## InGaZnO₄ (amorphous, low density, 4.75 g/cm³), O atom (neighbours Zn at 1.98 Å (which has 4 O), Zn at 1.99 Å (4 O), Zn at 2.02 Å (4 O), In at 2.07 Å (5 O)), defect-free, quenched sample 5
HSE06 ΔSCF on r2SCAN geometries results
remark: not checked against measurements; a learned potential made the glass
O 1s binding energy relative to the average for oxygen in the defect-free film: 0.20 eV